DFT results

## trigonal Sn$_{2}$CGe [P3m1]
PBE results
density of states within about 0.2 eV of the Fermi energy: 0.157 states/eV per atom

## hexagonal Li$_{6}$CO [P$\bar{6}$m2]
LDA results
density of states within about 0.2 eV of the Fermi energy: 0.113 states/eV per atom